compound & symmetry & theory & result \\
\hline
lithium zirconium chloride & R$\bar{3}$ & r²SCAN+rVV10 & monolayer thickness excluding van der Waals radii 2.79 Å; lattice strain on going from bulk to free-standing monolayer 0.0 %; interlayer distance in the bulk crystal 5.83 Å; shortest interlayer contact 3.67 Å \\
LiSnI$_4$ & C2/m & r²SCAN+rVV10 & monolayer thickness excluding van der Waals radii 3.57 Å; interlayer distance in the bulk crystal 6.90 Å; shortest interlayer contact 4.06 Å \\
SrMgN & Cmcm & r²SCAN+rVV10 & monolayer thickness excluding van der Waals radii 5.46 Å; interlayer distance in the bulk crystal 9.27 Å; shortest interlayer contact 4.27 Å \\
CuC5N2H5I & P-1 & r²SCAN+rVV10 & monolayer thickness excluding van der Waals radii 4.95 Å; interlayer distance in the bulk crystal 6.18 Å; shortest interlayer contact 2.43 Å \\
HfSnCl6 & P-31c & r²SCAN+rVV10 & monolayer thickness excluding van der Waals radii 2.84 Å; lattice strain on going from bulk to free-standing monolayer 0.0 %; interlayer distance in the bulk crystal 5.72 Å; shortest interlayer contact 3.56 Å \\
Ba$_2$Ni$_2$Ga & R$\bar{3}$m & r²SCAN+rVV10 & monolayer thickness excluding van der Waals radii 5.00 Å; lattice strain on going from bulk to free-standing monolayer 0.5 %; interlayer distance in the bulk crystal 9.18 Å; shortest interlayer contact 4.03 Å \\
IrSeBr & P3m1 & r²SCAN+rVV10 & monolayer thickness excluding van der Waals radii 2.86 Å; lattice strain on going from bulk to free-standing monolayer -0.5 %; interlayer distance in the bulk crystal 5.95 Å; shortest interlayer contact 3.77 Å \\
Ni$_2$RhSe$_6$ & C2/m & r²SCAN+rVV10 & monolayer thickness excluding van der Waals radii 2.74 Å; interlayer distance in the bulk crystal 4.97 Å; shortest interlayer contact 3.24 Å \\
Cd$_3$VCl$_8$ & R$\bar{3}$m & r²SCAN+U+rVV10 & monolayer thickness excluding van der Waals radii 2.92 Å; lattice strain on going from bulk to free-standing monolayer -0.2 %; interlayer distance in the bulk crystal 5.80 Å; shortest interlayer contact 3.62 Å \\
As$_3$SeI$_7$ & Cm & r²SCAN+rVV10 & monolayer thickness excluding van der Waals radii 3.52 Å; interlayer distance in the bulk crystal 6.71 Å; shortest interlayer contact 3.94 Å \\
La$_2$FeSi & R3m & r²SCAN+rVV10 & monolayer thickness excluding van der Waals radii 3.70 Å; lattice strain on going from bulk to free-standing monolayer 0.8 %; interlayer distance in the bulk crystal 7.66 Å; shortest interlayer contact 4.35 Å \\
AgBSe$_2$ & P2$_1$ & r²SCAN+rVV10 & monolayer thickness excluding van der Waals radii 3.55 Å; interlayer distance in the bulk crystal 5.51 Å; shortest interlayer contact 3.60 Å \\
Ag3IrBr8 & R-3m & r²SCAN+rVV10 & monolayer thickness excluding van der Waals radii 2.92 Å; lattice strain on going from bulk to free-standing monolayer -0.4 %; interlayer distance in the bulk crystal 5.81 Å; shortest interlayer contact 3.64 Å \\
TiS3 & Cmcm & r²SCAN+rVV10 & monolayer thickness excluding van der Waals radii 5.66 Å; interlayer distance in the bulk crystal 8.87 Å; shortest interlayer contact 3.64 Å \\
Zn3In2F8 & C2/m & r²SCAN+rVV10 & monolayer thickness excluding van der Waals radii 5.12 Å; lattice strain on going from bulk to free-standing monolayer 0.0 %; interlayer distance in the bulk crystal 6.73 Å; shortest interlayer contact 3.36 Å \\
SrCaCuAl & R3m & r²SCAN+rVV10 & monolayer thickness excluding van der Waals radii 3.80 Å; lattice strain on going from bulk to free-standing monolayer 1.3 %; interlayer distance in the bulk crystal 7.63 Å; shortest interlayer contact 4.39 Å \\
Ag$_2$PbIrCl$_8$ & P2/m & r²SCAN+rVV10 & monolayer thickness excluding van der Waals radii 3.04 Å; interlayer distance in the bulk crystal 5.43 Å; shortest interlayer contact 3.47 Å \\
C9H4FeN2O4 & P21/c & r²SCAN+rVV10 & monolayer thickness excluding van der Waals radii 6.37 Å; interlayer distance in the bulk crystal 7.40 Å; shortest interlayer contact 1.76 Å \\
AuNb$_2$S$_4$ & P3m1 & r²SCAN+rVV10 & monolayer thickness excluding van der Waals radii 10.28 Å; lattice strain on going from bulk to free-standing monolayer 0.0 %; interlayer distance in the bulk crystal 13.31 Å; shortest interlayer contact 3.58 Å \\
Mg$_7$Bi$_3$N$_2$ & Cmmm & r²SCAN+rVV10 & monolayer thickness excluding van der Waals radii 9.61 Å; lattice strain on going from bulk to free-standing monolayer -1.1 %; interlayer distance in the bulk crystal 12.46 Å; shortest interlayer contact 3.79 Å \\
NiIrSe$_4$ & C2/m & r²SCAN+rVV10 & monolayer thickness excluding van der Waals radii 2.72 Å; interlayer distance in the bulk crystal 5.03 Å; shortest interlayer contact 3.23 Å \\
Zr2Te2Se & P-3m1 & r²SCAN+rVV10 & monolayer thickness excluding van der Waals radii 6.62 Å; lattice strain on going from bulk to free-standing monolayer 0.0 %; interlayer distance in the bulk crystal 10.00 Å; shortest interlayer contact 4.06 Å \\
Co$_2$PtSe$_6$ & C2/m & r²SCAN+rVV10 & monolayer thickness excluding van der Waals radii 2.85 Å; interlayer distance in the bulk crystal 5.55 Å; shortest interlayer contact 3.42 Å \\
Ba$_2$AuAl & R3m & r²SCAN+rVV10 & monolayer thickness excluding van der Waals radii 4.16 Å; lattice strain on going from bulk to free-standing monolayer 2.0 %; interlayer distance in the bulk crystal 8.76 Å; shortest interlayer contact 5.08 Å \\
CrGeSe$_4$ & C2/m & r²SCAN+rVV10 & monolayer thickness excluding van der Waals radii 3.02 Å; interlayer distance in the bulk crystal 5.89 Å; shortest interlayer contact 3.63 Å \\
AgMnCl$_4$ & C2/c & r²SCAN+U+rVV10 & monolayer thickness excluding van der Waals radii 2.81 Å; interlayer distance in the bulk crystal 5.61 Å; shortest interlayer contact 3.49 Å \\
AgAsP$_2$Se$_6$ & R$\bar{3}$ & r²SCAN+rVV10 & monolayer thickness excluding van der Waals radii 3.50 Å; lattice strain on going from bulk to free-standing monolayer 0.0 %; interlayer distance in the bulk crystal 6.76 Å; shortest interlayer contact 3.82 Å \\
BaSrCuGa & R3m & r²SCAN+rVV10 & monolayer thickness excluding van der Waals radii 3.96 Å; lattice strain on going from bulk to free-standing monolayer 1.6 %; interlayer distance in the bulk crystal 8.28 Å; shortest interlayer contact 4.81 Å \\
Ta$_2$NbS$_6$ & C2/m & r²SCAN+rVV10 & monolayer thickness excluding van der Waals radii 3.14 Å; interlayer distance in the bulk crystal 6.08 Å; shortest interlayer contact 3.49 Å \\
C$_{14}$H$_{12}$FeN$_2$O$_6$ & C2/c & r²SCAN+rVV10 & monolayer thickness excluding van der Waals radii 10.35 Å; interlayer distance in the bulk crystal 10.76 Å; shortest interlayer contact 2.22 Å \\
Ta$_2$PdSe$_2$S$_4$ & C2/m & r²SCAN+rVV10 & monolayer thickness excluding van der Waals radii 3.63 Å; interlayer distance in the bulk crystal 5.98 Å; shortest interlayer contact 3.44 Å \\
AgMg3Cl8 & C2/m & r²SCAN+rVV10 & monolayer thickness excluding van der Waals radii 2.90 Å; interlayer distance in the bulk crystal 5.81 Å; shortest interlayer contact 3.64 Å \\